First-principles data

Formula	Functional	Closest Ir(ads)–Si(surf) contact [Å]	Minimum Ir-Ir bond length between adsorbate and surface [Å]	Ir-P bond length of the adsorbed species [Å]	F-P bond length of the adsorbed species [Å]	Ir-H bond length of the adsorbed species [Å]
IrH(PF3) adsorbed on Si-terminated IrSi(011) (axes b < a < c)	rev-vdW-DF2	2.28	2.71	2.17	1.58	1.61